| crystal | symmetry | method | remark | Pugh ratio (K/G) | longitudinal sound velocity [km s⁻¹] | shear wave velocity [km s⁻¹] | average speed of sound [km s⁻¹] | Debye temp. [K] | κ_min [W m-1 K-1] |
|---|---|---|---|---|---|---|---|---|---|
| bixbyite Nd2O3 | - | r2SCAN | - | 2.53 | 5.60 | 2.85 | 3.19 | 368 | 0.94 |
| Zr2Pd3Pt3 | Pmmm | r2SCAN | metallic, and in good metals electrons carry most of the heat | 2.17 | 4.96 | 2.65 | 2.96 | 349 | 0.90 |